The etch step (*O)2(*S)SiF + HF(g) → (*O)(*S)SiF2 + *OH (HF breaking the Si-O back bond; S in place of one of the site's O neighbours) on α-cristobalite SiO2(101) with 4.9 single silanols per nm² (1.63 nm² cell) was studied in transition-state theory on RPBE//r2SCAN+rVV10 (remark: r2SCAN+rVV10 missed its lab check on barriers), where its log10 of the rate per vacant site in s⁻¹ for barrier crossing from the gas phase, 1 Torr and 25 °C equals -19.0, its log10 of the rate per vacant site in s⁻¹ for barrier crossing from the gas phase, 1 Torr and 250 °C equals -9.9, its log10 of the rate per vacant site in s⁻¹ for barrier crossing from the gas phase, 1 Torr and 600 °C equals -4.9, its log10 k (k in s⁻¹) at 25 °C, starting from the adsorbed state equals -15.0, its log10 k (k in s⁻¹) at 250 °C, starting from the adsorbed state equals -3.2 and its log10 k (k in s⁻¹) at 600 °C, starting from the adsorbed state equals 3.1.
The reaction Ge2H6(g) → GeH3* + GeH3* (dissociative adsorption) at the two atoms of one dimer (bare Si and bare Si) on Si(001)-(2×1) with all other surface sites capped by Cl (2.36 nm² cell) was studied in transition-state theory on RPBE//r2SCAN+rVV10 (remark: r2SCAN+rVV10 missed its lab check on barriers; a lower path may exist), where its log₁₀ of the rate of crossing the barrier from the gas, per free site, in s⁻¹, at p = 1 Torr and T = 400 °C equals -7.3, its log₁₀ of the rate of crossing the barrier from the gas, per free site, in s⁻¹, at p = 1 Torr and T = 600 °C equals -5.2, its log₁₀ of the rate of crossing the barrier from the gas, per free site, in s⁻¹, at p = 1 Torr and T = 800 °C equals -3.8 and its log₁₀ of the rate of crossing the barrier from the gas, per free site, in s⁻¹, at p = 1 Torr and T = 1000 °C equals -2.8.